Computed values

Q: What does LDA give for the HfNbC<sub>2</sub> (110) surface (P4/mmm) (d<sub>slab</sub> = 4.5 Å)?
A: The E<sub>vac</sub> − E<sub>F</sub> is 3.55 eV.

Q: What does WC give for a (100) film of AgAl3 (about 10 Å thick ({111} on the underlying cubic axes))?
A: The E<sub>vac</sub> − E<sub>F</sub> is 4.12 eV.